{"compound": "SiO2/4H-SiC(11-20)", "system": "Si on C's site (charge +4; 2.4 Å into the 4H-SiC from the interface; nearest its centre are Si at 0.0 Å, C at 1.9 Å and C at 1.9 Å) in a stack", "method": "PBEsol on HSE06 geometries", "remark": "atoms' shifts narrowly missed their lab check; one small model of the interface; includes a wider rearrangement of the stack; atoms move off their sites", "initial-state C 1s binding-energy shift caused by the defect (one atom 1.9 Å from the defect's centre, the 3rd highest in value of 3 sorts there) [eV]": 0.54, "initial-state C 1s binding-energy shift caused by the defect (one atom 1.9 Å from the defect's centre, the 2nd highest in value of 3 sorts there) [eV]": 1.64, "initial-state C 1s binding-energy shift caused by the defect (one atom 1.9 Å from the defect's centre, the highest in value of 3 sorts there) [eV]": 1.87, "initial-state Si 2p binding-energy shift caused by the defect (one atom 2.9 Å from the defect's centre) [eV]": 3.42, "initial-state Si 2p binding-energy shift caused by the defect (one atom 3.0 Å from the defect's centre) [eV]": 1.52, "initial-state Si 2p binding-energy shift caused by the defect (one atom 3.1 Å from the defect's centre, the 7th highest in value of 7 sorts there) [eV]": 1.17}